First-principles data

SnSi3S4Se4, 2D sheet
functional: GGA-PBE
remark: doubtful: the cell and its end members may not have kept one structure
ΔE_mix vs. isostructural 2D SiSSe and 2D SnSSe: 43.04 meV/atom

SnSiS2Se2, 2D sheet
functional: GGA-PBE
remark: doubtful: the cell and its end members may not have kept one structure
ΔE_mix vs. isostructural 2D SiSSe and 2D SnSSe: 47.07 meV/atom